Hf₄CN₂ (space group I4̄m2, No. 119), B-for-N substitution (B(N)) (site 1 of 2), 1 of 10 replaced; r2SCAN meta-GGA; a 4.559 angstrom; c-axis lattice parameter 9.176 angstrom; average of the 6 shortest interatomic distances from the doping site 2.314 angstrom; change in cell volume per atom 1.192 %
Mg3Cd2Zn3S8 (space group Pm); r2SCAN meta-GGA; a 6.875 angstrom; length of lattice vector b 3.966 angstrom; c-axis lattice parameter 13.00 angstrom
Sc₂Ga₄AlInO₁₂ (space group C2, No. 5); B1WC; calculated bandgap 4.19 eV
Ta₅WAs₆ (space group Amm2, No. 38); DFT (PBEsol); average DOS within approximately ±0.4 eV of the Fermi level 0.481 states/eV per atom; mixing energy relative to WAs and TaAs in the Cmcm structure -9.342 meV/atom
Au₉Cu₂Ag (space group Cmmm, No. 65); DFT (PBEsol); mean nearest-neighbour (NN) distance of silver for a coordination number of 12 2.797 angstrom
IrPd₇ (space group Fm3̄m, No. 225), neutral Ir monovacancy (V(Ir)), Ir-rich case, periodic cell with 32 atoms; r2SCAN meta-GGA; E_f 1.03 eV
Nb₄Co₃ (space group P6/mmm, No. 191); HISS; average volume per atom 14.1 Å^3/atom
TiNbCN (100) (space group C2/m, No. 12), 8.7 Å thick film; r2SCAN meta-GGA; electron work function 3.18 eV
InGa₃AsSb₃ (010) (space group Cm, No. 8), 13.8 Å thick film; r2SCAN meta-GGA; electron work function 4.34 eV
MoIr₃Al₂ (space group P4/mmm, No. 123); MS-B86bl (remark: doubtful: it includes the strain energy of another functional's geometry); formation energy -0.74 eV per atom
CoGa2 (space group Fddd), (010) surface, 4.3 Å film; optPBE-vdW (remark: doubtful: it includes the strain energy of another functional's geometry); surface energy per unit area 1.27 J/m^2
Cd₂Zn₃SSe₄ (100) (space group C2, No. 5), 13.7 Å thick film; HISS; conduction band minimum below the vacuum level 4.24 eV
MgZn₆Se₅Te₂ (space group R3m, No. 160), neutral Se monovacancy (V(Se)) (site 1 of 5), 42-atom supercell; DFT (PBEsol); calculated maximum bandgap in the neighbourhood of the Fermi energy 0.270 eV; calculated energy separation between the highest filled and lowest empty states 0.270 eV
Na₂NiSe₂ (space group Cmc2₁, No. 36); MACE-MPA-0 (machine-learned potential); formation energy -0.75 eV per atom
IrPTe (space group P2₁3, No. 198); DFT-LDA (remark: doubtful: it includes the strain energy of another functional's geometry); formation energy -0.57 eV per atom
Pb₃S₂Te (space group C2/c, No. 15), Ag-for-Pb substitution (Ag(Pb)) (site 1 of 2), 1 of 18 replaced; r2SCAN meta-GGA (remark: doubtful); energy of substitution 1.22 eV
WMo₂VTe₈ (space group Pmm2, No. 25), neutral Te monovacancy (v(Te)) (site 3 of 4), 24-atom supercell; PBEsol+DMFT (remark: doubtful: the cell, or its vacuum, may be too small for this result); maximum PM-phase persistent d-shell moment 1.295 μ_B
Nb₂CSe₂ (space group P3̄m1, No. 164), neutral Nb monovacancy (V(Nb)), pure-element reservoirs, 35-atom supercell; rVV10; E_f 4.92 eV
CaCrO₄ (space group Imma, No. 74); LDA+U; calculated bandgap 2.85 eV
ScTi₁₅In₄C₈P₄ (space group P3m1, No. 156); vdW-DF2; average DOS within approximately ±0.4 eV of the Fermi level 0.526 states/eV per atom
BaIn2Te4 (space group P4/nbm); MACE-MPA-0 (machine-learned potential); formation energy -0.81 eV per atom
InGaB₂N₄ (space group I4̄2m, No. 121), neutral In monovacancy (V(In)), pure-element reservoirs, 32-atom supercell; DFT (PBEsol) (remark: doubtful: the cell isn't fully relaxed); E_f 3.27 eV
Ca2AgGa3Al4 (space group C222), Ge substituting for Ga (4-fold site), 1 in 9; rMS-RPBEl (remark: doubtful: it includes the strain energy of another functional's geometry); energy of substitution 0.13 eV
Ba₅Ga₂Sb (space group Fmmm, No. 69), Sr-for-Ba substitution (Sr(Ba)) (4-fold site), 1 of 20 replaced; r2SCAN meta-GGA; average DOS within approximately ±0.4 eV of the Fermi level 0.867 states/eV per atom
YbAu₄ (space group C2/m, No. 12), In-for-Au substitution (In(Au)), 1 of 24 replaced; MS-B86bl (remark: doubtful); average DOS within approximately ±0.4 eV of the Fermi level 0.300 states/eV per atom
Ti₄Mo (010) (space group P2₁/m, No. 11), 4.4 Å thick film; HSE06 hybrid DFT (remark: doubtful: it includes the strain energy of another functional's geometry); surface energy per unit area 1.91 J/m^2
2H-NbSe2 (space group P63/mmc); HISS; average DOS within approximately ±0.4 eV of the Fermi level 0.601 states/eV per atom
MgNiPd₃Ag₄ (space group Imm2, No. 44); DFT (PBEsol); formation energy -0.11 eV per atom
ZnN₂O₆ (space group Pa3̄, No. 205), neutral Zn monovacancy (V(Zn)), pure-element reservoirs, 36-atom supercell; r2SCAN meta-GGA; E_f 6.38 eV
Pt3B2 (space group R-3c); PET-OMAD-S (machine-learned potential); softest optical mode frequency at q = 0 (negative if unstable) 82.43 1/cm
PbGe₃Si₄C₄Sn₄ (space group C2, No. 5); SevenNet-0 (machine-learned potential); Γ-point frequency of the computational cell's topmost phonon branch 716.1 1/cm
Hg7Se2Te5 (space group P1), Cl substituting for Te (site 2 of 5), 1 in 10; HSE06 hybrid DFT; calculated energy separation between the highest filled and lowest empty states 0.000 eV